Computed values

VReO4 (space group C2/m) was studied in r²SCAN, where its bulk modulus equals 260 GPa.
The (001) surface of TlLaTe4 (space group P4/nbm) was studied in r²SCAN, where its surface energy equals 0.14 J/m2.
scheelite-type KTcO4 was studied in an optimally tuned hybrid with spin-orbit coupling, where its calculated band gap equals 6.14 eV.
Mn6GeSi (space group C2/m) (elements: metals) was studied in r²SCAN, where its energy of the cheapest swap of two unlike atoms equals -0.01 eV.
Within r²SCAN, Sc4As3Se (space group Cmmm) is found to have a net magnetic moment of 0.00 μB/atom.
Within r2SCAN+rVV10, Ba3ZnB5O10(PO4) (space group Pmn21) is found to have a density of 4.39 g/cm³, an energy above competing phases of 2 meV/atom and a cohesive energy of 6.34 eV/atom.
Within r²SCAN, W3TeO12 (space group P1) (remark: no self-trapped carrier was found) is found to have an electron self-trapping energy of 0.00 eV.
Li2Mg3 (space group R-3m) was studied in r²SCAN, where its volume equals 21.3 Å³/atom.